formula  functional  log base 10 of the area-specific contact resistance in Ω cm²
B for Si in plane 3 (site 1, with 4 Si as neighbours) at a contact of amorphous Ti0.50Si0.50 on Si, sample 22  a tunnelling model on r2SCAN (unrelaxed)  -9.42